At the HSE06+SOC level, conduction-band electrons in C12H12CdN12 [No. 2] shows a Seebeck coefficient at 900 K (doping 1e+18 per cm³) of -754 μV/K, a Seebeck coefficient at 900 K (doping 1e+19 per cm³) of -556 μV/K, a Seebeck coefficient at 900 K (doping 1e+20 per cm³) of -358 μV/K and a Seebeck coefficient at 900 K (doping 1e+21 per cm³) of -161 μV/K.

At the HSE06+SOC level, hole-type charge carriers in spinel-type HgAl2Se4 shows a Seebeck coefficient at 900 K (doping 1e+18 per cm³) of 733 μV/K, a Seebeck coefficient at 900 K (doping 1e+19 per cm³) of 537 μV/K, a Seebeck coefficient at 900 K (doping 1e+20 per cm³) of 340 μV/K and a Seebeck coefficient at 900 K (doping 1e+21 per cm³) of 148 μV/K.

According to r2SCAN+SOC, conduction-band electrons in NaCl-type SnSe (remark: The undoped crystal's own electrons and holes change the coefficient by 10 μV/K or more up to 10¹⁸ per cm³ at 300 K, up to 10¹⁹ at 600 K and up to 10²⁰ at 900 K, and the second set's often at heavier doping and lower temperature too. Those values hang on the gap, and on giving electrons and holes the same relaxation time. r2SCAN usually makes a gap too narrow. HSE06 gives these bands a gap of 0.20 eV) has a Seebeck coefficient at 900 K (doping 1e+18 per cm³) of -11 μV/K, a Seebeck coefficient at 900 K (doping 1e+19 per cm³) of -36 μV/K, a Seebeck coefficient at 900 K (doping 1e+20 per cm³) of -155 μV/K and a Seebeck coefficient at 900 K (doping 1e+21 per cm³) of -89 μV/K.

At the HSE06+SOC level, hole-type charge carriers in SrPS4 [No. 2] shows a Seebeck coefficient at 900 K (doping 1e+18 per cm³) of 660 μV/K, a Seebeck coefficient at 900 K (doping 1e+19 per cm³) of 463 μV/K, a Seebeck coefficient at 900 K (doping 1e+20 per cm³) of 271 μV/K and a Seebeck coefficient at 900 K (doping 1e+21 per cm³) of 111 μV/K.

According to HSE06+SOC, hole-type charge carriers in KPt2Se3 [No. 166] has a Seebeck coefficient at 900 K (doping 1e+18 per cm³) of 730 μV/K, a Seebeck coefficient at 900 K (doping 1e+19 per cm³) of 536 μV/K, a Seebeck coefficient at 900 K (doping 1e+20 per cm³) of 339 μV/K and a Seebeck coefficient at 900 K (doping 1e+21 per cm³) of 153 μV/K.

According to r2SCAN+SOC, hole-type charge carriers in Ag2Ga2TeSe3 [No. 5] (remark: The undoped crystal's own electrons and holes change the coefficient by 10 μV/K or more up to 10¹⁸ per cm³ at 900 K, and the second set's often at heavier doping and lower temperature too. Those values hang on the gap, and on giving electrons and holes the same relaxation time. r2SCAN usually makes a gap too narrow. HSE06 gives these bands a gap of 1.29 eV) has a Seebeck coefficient at 900 K (doping 1e+18 per cm³) of 446 μV/K, a Seebeck coefficient at 900 K (doping 1e+19 per cm³) of 468 μV/K, a Seebeck coefficient at 900 K (doping 1e+20 per cm³) of 284 μV/K and a Seebeck coefficient at 900 K (doping 1e+21 per cm³) of 132 μV/K.

At the HSE06+SOC level, hole-type charge carriers in wolframite-type InTaO4 shows a Seebeck coefficient at 900 K (doping 1e+18 per cm³) of 878 μV/K, a Seebeck coefficient at 900 K (doping 1e+19 per cm³) of 680 μV/K, a Seebeck coefficient at 900 K (doping 1e+20 per cm³) of 482 μV/K and a Seebeck coefficient at 900 K (doping 1e+21 per cm³) of 287 μV/K.

According to r2SCAN+SOC, hole-type charge carriers in Mg6CdZnO8 [No. 123] has a Seebeck coefficient at 900 K (doping 1e+18 per cm³) of 616 μV/K, a Seebeck coefficient at 900 K (doping 1e+19 per cm³) of 418 μV/K, a Seebeck coefficient at 900 K (doping 1e+20 per cm³) of 222 μV/K and a Seebeck coefficient at 900 K (doping 1e+21 per cm³) of 91 μV/K.

At the r2SCAN+SOC level, conduction-band electrons in InGa7As8 [No. 216] (remark: The undoped crystal's own electrons and holes change the coefficient by 10 μV/K or more up to 10¹⁸ per cm³ at 900 K, and the second set's often at heavier doping and lower temperature too. Those values hang on the gap, and on giving electrons and holes the same relaxation time. r2SCAN usually makes a gap too narrow. HSE06 gives these bands a gap of 1.00 eV) shows a Seebeck coefficient at 900 K (doping 1e+18 per cm³) of -260 μV/K and a Seebeck coefficient at 900 K (doping 1e+19 per cm³) of -138 μV/K.

According to HSE06+SOC, holes in Zn2Mo3O8 [P63mc] (remark: The holes are so heavy that they may hop rather than move in bands, which the calculation assumes) has a Seebeck coefficient at 900 K (doping 1e+18 per cm³) of 876 μV/K, a Seebeck coefficient at 900 K (doping 1e+19 per cm³) of 678 μV/K, a Seebeck coefficient at 900 K (doping 1e+20 per cm³) of 480 μV/K and a Seebeck coefficient at 900 K (doping 1e+21 per cm³) of 280 μV/K.

According to HSE06+SOC, conduction-band electrons in ZrSnF6 [No. 225] has a Seebeck coefficient at 900 K (doping 1e+18 per cm³) of -762 μV/K, a Seebeck coefficient at 900 K (doping 1e+19 per cm³) of -563 μV/K, a Seebeck coefficient at 900 K (doping 1e+20 per cm³) of -366 μV/K and a Seebeck coefficient at 900 K (doping 1e+21 per cm³) of -172 μV/K.

At the HSE06+SOC level, hole-type charge carriers in Ag4CdSi2S7 [No. 9] shows a Seebeck coefficient at 900 K (doping 1e+18 per cm³) of 672 μV/K, a Seebeck coefficient at 900 K (doping 1e+19 per cm³) of 473 μV/K, a Seebeck coefficient at 900 K (doping 1e+20 per cm³) of 276 μV/K and a Seebeck coefficient at 900 K (doping 1e+21 per cm³) of 87 μV/K.

According to HSE06+SOC, hole-type charge carriers in SbP3O9 [No. 9] (remark: The holes are so heavy that they may hop rather than move in bands, which the calculation assumes) has a Seebeck coefficient at 900 K (doping 1e+18 per cm³) of 790 μV/K, a Seebeck coefficient at 900 K (doping 1e+19 per cm³) of 592 μV/K, a Seebeck coefficient at 900 K (doping 1e+20 per cm³) of 392 μV/K and a Seebeck coefficient at 900 K (doping 1e+21 per cm³) of 188 μV/K.

According to r2SCAN+SOC, conduction-band electrons in Al2S3 [No. 167] has a Seebeck coefficient at 900 K (doping 1e+18 per cm³) of -609 μV/K, a Seebeck coefficient at 900 K (doping 1e+19 per cm³) of -411 μV/K, a Seebeck coefficient at 900 K (doping 1e+20 per cm³) of -222 μV/K and a Seebeck coefficient at 900 K (doping 1e+21 per cm³) of -99 μV/K.

According to r2SCAN+SOC, holes in RbCu2Br3 [Cmcm] (remark: The holes are so heavy that they may hop rather than move in bands, which the calculation assumes) has a Seebeck coefficient at 900 K (doping 1e+18 per cm³) of 876 μV/K, a Seebeck coefficient at 900 K (doping 1e+19 per cm³) of 677 μV/K, a Seebeck coefficient at 900 K (doping 1e+20 per cm³) of 479 μV/K and a Seebeck coefficient at 900 K (doping 1e+21 per cm³) of 282 μV/K.

According to HSE06+SOC, conduction-band electrons in InGa7Sb8 [No. 216] has a Seebeck coefficient at 900 K (doping 1e+18 per cm³) of -279 μV/K, a Seebeck coefficient at 900 K (doping 1e+19 per cm³) of -244 μV/K and a Seebeck coefficient at 900 K (doping 1e+20 per cm³) of -171 μV/K.

According to r2SCAN+SOC, conduction-band electrons in monazite-type SrSeO4 has a Seebeck coefficient at 900 K (doping 1e+18 per cm³) of -560 μV/K, a Seebeck coefficient at 900 K (doping 1e+19 per cm³) of -363 μV/K and a Seebeck coefficient at 900 K (doping 1e+20 per cm³) of -178 μV/K.

According to HSE06+SOC, conduction-band electrons in Bi2(SO4)3 [No. 148] has a Seebeck coefficient at 900 K (doping 1e+18 per cm³) of -725 μV/K, a Seebeck coefficient at 900 K (doping 1e+19 per cm³) of -527 μV/K, a Seebeck coefficient at 900 K (doping 1e+20 per cm³) of -328 μV/K and a Seebeck coefficient at 900 K (doping 1e+21 per cm³) of -123 μV/K.

According to HSE06+SOC, hole-type charge carriers in YSc3O6 [No. 206] has a Seebeck coefficient at 900 K (doping 1e+18 per cm³) of 814 μV/K, a Seebeck coefficient at 900 K (doping 1e+19 per cm³) of 616 μV/K, a Seebeck coefficient at 900 K (doping 1e+20 per cm³) of 417 μV/K and a Seebeck coefficient at 900 K (doping 1e+21 per cm³) of 218 μV/K.

At the HSE06+SOC level, holes in HfB2O5 [P21/c] shows a Seebeck coefficient at 900 K (doping 1e+18 per cm³) of 855 μV/K, a Seebeck coefficient at 900 K (doping 1e+19 per cm³) of 657 μV/K, a Seebeck coefficient at 900 K (doping 1e+20 per cm³) of 459 μV/K and a Seebeck coefficient at 900 K (doping 1e+21 per cm³) of 262 μV/K.

At the r2SCAN+SOC level, electrons in Hf2TeS6 [C2/m] shows a Seebeck coefficient at 900 K (doping 1e+18 per cm³) of -644 μV/K, a Seebeck coefficient at 900 K (doping 1e+19 per cm³) of -448 μV/K, a Seebeck coefficient at 900 K (doping 1e+20 per cm³) of -256 μV/K and a Seebeck coefficient at 900 K (doping 1e+21 per cm³) of -115 μV/K.

According to r2SCAN+SOC, electrons in Cu2HgSiSe4 [Pmn21] (remark: The undoped crystal's own electrons and holes change the coefficient by 10 μV/K or more up to 10¹⁸ per cm³ at 600 K and up to 10¹⁹ at 900 K, and the second set's often at heavier doping and lower temperature too. Those values hang on the gap, and on giving electrons and holes the same relaxation time. r2SCAN usually makes a gap too narrow. HSE06 gives these bands a gap of 1.01 eV) has a Seebeck coefficient at 900 K (doping 1e+18 per cm³) of -154 μV/K, a Seebeck coefficient at 900 K (doping 1e+19 per cm³) of -159 μV/K and a Seebeck coefficient at 900 K (doping 1e+20 per cm³) of -98 μV/K.

According to HSE06+SOC, conduction-band electrons in KCuO2 [No. 63] has a Seebeck coefficient at 900 K (doping 1e+18 per cm³) of -810 μV/K, a Seebeck coefficient at 900 K (doping 1e+19 per cm³) of -612 μV/K, a Seebeck coefficient at 900 K (doping 1e+20 per cm³) of -414 μV/K and a Seebeck coefficient at 900 K (doping 1e+21 per cm³) of -223 μV/K.

At the HSE06+SOC level, conduction-band electrons in CuAlGeTe4 [No. 82] shows a Seebeck coefficient at 900 K (doping 1e+18 per cm³) of -156 μV/K, a Seebeck coefficient at 900 K (doping 1e+19 per cm³) of -329 μV/K, a Seebeck coefficient at 900 K (doping 1e+20 per cm³) of -174 μV/K and a Seebeck coefficient at 900 K (doping 1e+21 per cm³) of -89 μV/K.

At the r2SCAN+SOC level, holes in BaCaGeO4 [P21/m] shows a Seebeck coefficient at 900 K (doping 1e+18 per cm³) of 772 μV/K, a Seebeck coefficient at 900 K (doping 1e+19 per cm³) of 574 μV/K, a Seebeck coefficient at 900 K (doping 1e+20 per cm³) of 375 μV/K and a Seebeck coefficient at 900 K (doping 1e+21 per cm³) of 172 μV/K.

According to r2SCAN+SOC, conduction-band electrons in 21H-SiC has a Seebeck coefficient at 900 K (doping 1e+18 per cm³) of -539 μV/K, a Seebeck coefficient at 900 K (doping 1e+19 per cm³) of -341 μV/K and a Seebeck coefficient at 900 K (doping 1e+20 per cm³) of -153 μV/K.

At the r2SCAN+SOC level, conduction-band electrons in YBr3 [No. 148] shows a Seebeck coefficient at 900 K (doping 1e+18 per cm³) of -812 μV/K, a Seebeck coefficient at 900 K (doping 1e+19 per cm³) of -613 μV/K, a Seebeck coefficient at 900 K (doping 1e+20 per cm³) of -415 μV/K and a Seebeck coefficient at 900 K (doping 1e+21 per cm³) of -215 μV/K.

According to HSE06+SOC, electrons in BaSr2(PO4)2 [R-3m] has a Seebeck coefficient at 900 K (doping 1e+18 per cm³) of -670 μV/K, a Seebeck coefficient at 900 K (doping 1e+19 per cm³) of -473 μV/K, a Seebeck coefficient at 900 K (doping 1e+20 per cm³) of -289 μV/K and a Seebeck coefficient at 900 K (doping 1e+21 per cm³) of -136 μV/K.

According to HSE06+SOC, holes in Mg2GeO4 [Fd-3m] has a Seebeck coefficient at 900 K (doping 1e+18 per cm³) of 873 μV/K, a Seebeck coefficient at 900 K (doping 1e+19 per cm³) of 675 μV/K, a Seebeck coefficient at 900 K (doping 1e+20 per cm³) of 476 μV/K and a Seebeck coefficient at 900 K (doping 1e+21 per cm³) of 280 μV/K.

At the r2SCAN+SOC level, hole-type charge carriers in Pt5InP [No. 123] (remark: The undoped crystal's own electrons and holes change the coefficient by 10 μV/K or more up to 10²⁰ per cm³ at 300 K, up to 10²¹ at 600 K and up to 10²¹ at 900 K, and the second set's often at heavier doping and lower temperature too. Those values, of which some even have their sign reversed, hang on the overlap, and on giving electrons and holes the same relaxation time. r2SCAN can close a real gap. HSE06 gives these bands no gap) shows a Seebeck coefficient at 900 K (doping 1e+18 per cm³) of -7 μV/K, a Seebeck coefficient at 900 K (doping 1e+19 per cm³) of -7 μV/K, a Seebeck coefficient at 900 K (doping 1e+20 per cm³) of -6 μV/K and a Seebeck coefficient at 900 K (doping 1e+21 per cm³) of 1 μV/K.

At the r2SCAN+SOC level, conduction-band electrons in cotunnite-type BaF2 shows a Seebeck coefficient at 900 K (doping 1e+18 per cm³) of -618 μV/K, a Seebeck coefficient at 900 K (doping 1e+19 per cm³) of -421 μV/K, a Seebeck coefficient at 900 K (doping 1e+20 per cm³) of -232 μV/K and a Seebeck coefficient at 900 K (doping 1e+21 per cm³) of -85 μV/K.

At the HSE06+SOC level, hole-type charge carriers in BaCaMgSbP [No. 36] shows a Seebeck coefficient at 900 K (doping 1e+18 per cm³) of 636 μV/K, a Seebeck coefficient at 900 K (doping 1e+19 per cm³) of 444 μV/K, a Seebeck coefficient at 900 K (doping 1e+20 per cm³) of 252 μV/K and a Seebeck coefficient at 900 K (doping 1e+21 per cm³) of 101 μV/K.